Simulation summary

## KGaH (#166)
PBEsol results
shear modulus (Hill average): 14.61 GPa
Young's modulus (Hill average): 35.54 GPa
elastic constant C11: 54.30 GPa
elastic constant C12: 12.11 GPa
elastic constant C13: 8.45 GPa
elastic constant C33: 29.73 GPa

## In2BP3 (#119)
PBEsol results
shear modulus (Hill average): 40.32 GPa
Young's modulus (Hill average): 104.6 GPa
elastic constant C11: 141.4 GPa
elastic constant C12: 40.15 GPa
elastic constant C13: 65.40 GPa

## sodium metaborate (#9)
PBEsol results
shear modulus (Hill average): 19.21 GPa
Young's modulus (Hill average): 49.98 GPa
Poisson's ratio (Hill average): 0.300
longitudinal speed of sound in a polycrystal: 5.697 km/s
transverse speed of sound in a polycrystal: 3.043 km/s

## Sn3PbO8 (#6)
SevenNet-0 (machine-learned potential) results
shear modulus (Hill average): 43.88 GPa
Young's modulus (Hill average): 114.5 GPa
highest zone-centre vibration of the computed cell: 595.8 cm⁻¹
energy of mixing from PbO2 and SnO2 in the Pnma structure: 12.56 meV/atom
Poisson's ratio (Hill average): 0.305
longitudinal speed of sound in a polycrystal: 4.542 km/s